A (110)-oriented surface of rubidium chromium iodide (RbCrI3) (space group C2/c) (terminated by RbI over Rb) was studied in r2SCAN+U+rVV10, where its surface energy σ equals 0.1 J/m^2.
The (0001) surface of Cu2Al3 (space group P-3m1) (ending in Al over Cu) was studied in r2SCAN, where its surface energy σ equals 1.4 J/m^2.